When Mo_Sb (3-fold site) in Sb2AsS2 (C2/m) (1 in 12) is calculated with vdW-DF-cx, the total magnetization of the cell is 3 μB and the largest on-site spin moment is 2.358 μB.
When Sn_Sb in Ba3Sb2P (P-62m) (25% Sn) is calculated with r2SCAN, the total magnetization of the cell is 1 μB and the largest on-site spin moment is 0.232 μB.